First-principles data

crystal & symmetry & functional & result \\
\hline
KZn₂(HPO₄)(PO₄) & P1̄, triclinic & r2SCAN meta-GGA & electrons per atom (filled shells, P 3p) 1.1; band centre from the valence band top (filled shells, P 3p) -5.02 eV; electrons per atom (filled shells, O 2p) 5.2; band centre from the valence band top (filled shells, O 2p) -2.87 eV \\
RaEu₂NiO₅ & Immm, orthorhombic & r²SCAN+U & electrons per atom (filled shells, O 2p) 5.0; band centre from the valence band top (filled shells, O 2p) -2.32 eV \\
Sn₂GeF₈ & C2/m, monoclinic & r²SCAN+rVV10 & electrons per atom (filled shells, Sn 5s) 1.8; band centre from the valence band top (filled shells, Sn 5s) -2.76 eV; electrons per atom (filled shells, Sn 5p) 0.8; band centre from the valence band top (filled shells, Sn 5p) -3.49 eV; electrons per atom (filled shells, Ge 4s) 0.5; band centre from the valence band top (filled shells, Ge 4s) -9.26 eV \\
ScRh₆Sn₄ & P6̄m2, hexagonal & r2SCAN meta-GGA & electrons per atom (filled shells, Sc 3d) 1.6; band centre from the Fermi level (filled shells, Sc 3d) -1.99 eV; electrons per atom (filled shells, Rh 4d) 8.5; band centre from the Fermi level (filled shells, Rh 4d) -2.25 eV; electrons per atom (filled shells, Sn 5s) 1.3; band centre from the Fermi level (filled shells, Sn 5s) -8.12 eV \\
Rb2Sc2PaTe6 & C2/m & r²SCAN+rVV10 & electrons per atom (filled shells, Te 5s) 1.7; band centre from the valence band top (filled shells, Te 5s) -10.95 eV; electrons per atom (filled shells, Te 5p) 4.7; band centre from the valence band top (filled shells, Te 5p) -2.56 eV \\
LaAgSe₂ & Cc, monoclinic & r²SCAN+rVV10 & electrons per atom (filled shells, Ag 4d) 9.9; band centre from the valence band top (filled shells, Ag 4d) -3.51 eV; electrons per atom (filled shells, La 5d) 1.8; electrons per atom (filled shells, La 4f) 0.2; band centre from the valence band top (filled shells, La 4f) -1.50 eV; electrons per atom (filled shells, Se 4p) 4.7 \\
GaAsS4 & P21/c & r²SCAN+rVV10 & electrons per atom (filled shells, Ga 4s) 1.0; band centre from the valence band top (filled shells, Ga 4s) -7.46 eV; electrons per atom (filled shells, Ga 4p) 1.7; electrons per atom (filled shells, As 4s) 1.4; band centre from the valence band top (filled shells, As 4s) -12.70 eV; electrons per atom (filled shells, As 4p) 2.7 \\
Ti2Pd3Sb & C2/m & r2SCAN meta-GGA & electrons per atom (filled shells, Ti 3d) 2.8; band centre from the Fermi level (filled shells, Ti 3d) -2.03 eV; electrons per atom (filled shells, Pd 4d) 9.3; band centre from the Fermi level (filled shells, Pd 4d) -3.74 eV; electrons per atom (filled shells, Sb 5s) 1.5; band centre from the Fermi level (filled shells, Sb 5s) -10.59 eV \\
ZrPd₁₄In & P4/mmm, tetragonal & r2SCAN meta-GGA & electrons per atom (filled shells, Zr 4d) 2.7; band centre from the Fermi level (filled shells, Zr 4d) -3.25 eV; electrons per atom (filled shells, Pd 4d) 9.3; band centre from the Fermi level (filled shells, Pd 4d) -2.58 eV; electrons per atom (filled shells, In 5s) 1.1; band centre from the Fermi level (filled shells, In 5s) -6.54 eV \\
Sr₈Au₃In₄N₅ & Immm, orthorhombic & r2SCAN meta-GGA & electrons per atom (filled shells, N 2p) 4.7; band centre from the Fermi level (filled shells, N 2p) -2.55 eV \\
NdRhIn & P6̄2m, hexagonal & r2SCAN meta-GGA & electrons per atom (filled shells, Nd 5d) 2.1; band centre from the Fermi level (filled shells, Nd 5d) -2.23 eV; electrons per atom (filled shells, Rh 4d) 8.4; band centre from the Fermi level (filled shells, Rh 4d) -2.11 eV; electrons per atom (filled shells, In 5s) 1.1; band centre from the Fermi level (filled shells, In 5s) -5.81 eV \\
Ba8PtGa2 & C2/m & r2SCAN meta-GGA & electrons per atom (filled shells, Ba 5p) 6.0; band centre from the Fermi level (filled shells, Ba 5p) -14.33 eV; electrons per atom (filled shells, Pt 5d) 9.5; band centre from the Fermi level (filled shells, Pt 5d) -2.60 eV; electrons per atom (filled shells, Ga 4s) 1.7; band centre from the Fermi level (filled shells, Ga 4s) -5.34 eV \\
Zr₂Ga & I4/mcm, tetragonal & r2SCAN meta-GGA & electrons per atom (filled shells, Zr 4d) 3.0; band centre from the Fermi level (filled shells, Zr 4d) -1.06 eV; electrons per atom (filled shells, Ga 4s) 1.1; band centre from the Fermi level (filled shells, Ga 4s) -6.29 eV; electrons per atom (filled shells, Ga 4p) 2.5; band centre from the Fermi level (filled shells, Ga 4p) -1.96 eV \\
GeVO₄ & Cmmm, orthorhombic & r²SCAN+U & electrons per atom (filled shells, O 2p) 4.9; band centre from the valence band top (filled shells, O 2p) -3.77 eV \\
SmCoGa₄ & Cmcm, orthorhombic & r2SCAN meta-GGA & electrons per atom (filled shells, Ga 4p) 2.0; band centre from the Fermi level (filled shells, Ga 4p) -3.45 eV \\
BaGd2CoO5 & Immm & r²SCAN+U & electrons per atom (filled shells, Ba 5p) 5.9; band centre from the valence band top (filled shells, Ba 5p) -12.28 eV; electrons per atom (filled shells, Gd 5d) 1.3; band centre from the valence band top (filled shells, Gd 5d) -3.24 eV; electrons per atom (filled shells, Gd 4f) 7.1; band centre from the valence band top (filled shells, Gd 4f) -3.15 eV \\
MnWO₃F₂ & Cmcm, orthorhombic & r²SCAN+U & electrons per atom (filled shells, F 2p) 5.7; band centre from the valence band top (filled shells, F 2p) -4.46 eV \\
Ca₂PdAu₃Zn₄ & P4̄m2, tetragonal & r2SCAN meta-GGA & electrons per atom (filled shells, Pd 4d) 9.6; band centre from the Fermi level (filled shells, Pd 4d) -2.97 eV; electrons per atom (filled shells, Au 5d) 9.8; band centre from the Fermi level (filled shells, Au 5d) -5.04 eV; electrons per atom (filled shells, Zn 3d) 10; band centre from the Fermi level (filled shells, Zn 3d) -7.53 eV \\
Ta2NbO7F & Cmmm & r2SCAN meta-GGA & electrons per atom (filled shells, Ta 5d) 2.2; band centre from the valence band top (filled shells, Ta 5d) -4.17 eV; electrons per atom (filled shells, Nb 4d) 2.4; band centre from the valence band top (filled shells, Nb 4d) -4.13 eV; electrons per atom (filled shells, O 2p) 4.9; band centre from the valence band top (filled shells, O 2p) -2.69 eV \\
Cs₂LiCdBr₅ & Cmc2₁, orthorhombic & r²SCAN+rVV10 & electrons per atom (filled shells, Cs 5p) 6.0; band centre from the valence band top (filled shells, Cs 5p) -6.44 eV; electrons per atom (filled shells, Cd 4d) 10; band centre from the valence band top (filled shells, Cd 4d) -7.10 eV; electrons per atom (filled shells, Br 4p) 5.7; band centre from the valence band top (filled shells, Br 4p) -1.04 eV \\
Sc₃Bi₂Se & Fddd, orthorhombic & r2SCAN meta-GGA & electrons per atom (filled shells, Se 4p) 4.8; band centre from the Fermi level (filled shells, Se 4p) -5.04 eV \\
MgNbRuRh & F-43m & r2SCAN meta-GGA & electrons per atom (filled shells, Nb 4d) 4.1; band centre from the Fermi level (filled shells, Nb 4d) -3.31 eV; electrons per atom (filled shells, Ru 4d) 7.6; band centre from the Fermi level (filled shells, Ru 4d) -2.66 eV; electrons per atom (filled shells, Rh 4d) 8.4; band centre from the Fermi level (filled shells, Rh 4d) -3.38 eV \\
AgIn₅Sn & C2/c, monoclinic & r2SCAN meta-GGA & electrons per atom (filled shells, Sn 5s) 1.5; band centre from the Fermi level (filled shells, Sn 5s) -6.69 eV; electrons per atom (filled shells, Sn 5p) 2.4; band centre from the Fermi level (filled shells, Sn 5p) -3.28 eV \\
TlAgMnBr₅ & C2/c, monoclinic & r²SCAN+U+rVV10 & electrons per atom (filled shells, Tl 6s) 2.0; band centre from the Fermi level (filled shells, Tl 6s) -3.48 eV; electrons per atom (filled shells, Tl 6p) 0.8; electrons per atom (filled shells, Ag 4d) 9.7; band centre from the Fermi level (filled shells, Ag 4d) -2.82 eV; electrons per atom (filled shells, Mn 3d) 5.2 \\